Simulation summary

amorphous As41Ge29Te30 was studied in r2SCAN with HSE06's shift (remark: a learned potential made the glass), where its n(1550 nm) equals 4.366.
Within r²SCAN, non-crystalline Ti-doped SiO2 (6 cation % Ti) (remark: a learned potential made the glass) is found to have a per-atom formation energy of -2.93 eV/atom.
Within r²SCAN, non-crystalline zinc germanium tungsten oxide (Zn0.5Ge0.3W0.2O1.7) (remark: a learned potential made the glass) is found to have a static dielectric constant of 11.3.
non-crystalline Sb-Te-Si-Se (30 at.% Te, 20 at.% Si and 5 at.% Se, balance Sb) was studied in r2SCAN+rVV10 (remark: a learned potential made the glass), where its material density equals 5.266 g/cm^3, its Young modulus equals 27.0 GPa, its average coordination number Z equals 2.91, its mean nearest-neighbour bond distance equals 2.713 Å and its energy of formation ΔE_f equals 0.0565 eV/atom.
Within r2SCAN with HSE06's shift, non-crystalline Si26.9B6.8Al6.4O32.3N27.5 (remark: a learned potential made the glass) is found to have a calculated optical band gap (Tauc) of 5.36 eV and a n(633 nm) of 1.762.
non-crystalline Se-Ge-As (31.5 at.% Ge and 24 at.% As, balance Se) was studied in HSE (remark: a learned potential made the glass), where its calculated gap without tail states equals 1.89 eV.
non-crystalline Ge5Si2S3 was studied in r2SCAN+rVV10 (remark: a learned potential made the glass), where its material density equals 3.755 g/cm^3, its Young modulus equals 64.2 GPa, its average coordination number Z equals 3.38, its mean nearest-neighbour bond distance equals 2.367 Å and its energy of formation ΔE_f equals -0.0892 eV/atom.
Within r2SCAN+rVV10, non-crystalline Si20.2B17.2O55.8N6.9 (remark: a learned potential made the glass) is found to have a material density of 2.097 g/cm^3, a Young modulus of 53.1 GPa, an average cation coordination of 3.51, a mean nearest-neighbour bond distance of 1.537 Å and an energy of formation ΔE_f of -2.53 eV/atom.
amorphous Ge25S48Te27 was studied in r2SCAN with HSE06's shift (remark: a learned potential made the glass), where its n(1550 nm) equals 2.553.
Within r2SCAN+rVV10, non-crystalline Ti-W-O (cation ratio Ti:W = 81:19) (remark: a learned potential made the glass) is found to have a material density of 4.559 g/cm^3, a Young modulus of 89.8 GPa, an average cation coordination of 5.39, a mean nearest-neighbour bond distance of 1.913 Å and an energy of formation ΔE_f of -3.03 eV/atom.
non-crystalline silicon magnesium oxide (Si0.64Mg0.36O1.64) was studied in r2SCAN with HSE06's shift (remark: a learned potential made the glass), where its calculated optical band gap (Tauc) equals 6.27 eV and its n(633 nm) equals 1.560.
Within r2SCAN with HSE06's shift, non-crystalline boron lithium oxide (B0.7Li0.3O1.2) (remark: a learned potential made the glass) is found to have a calculated optical band gap (Tauc) of 7.28 eV and a n(633 nm) of 1.534.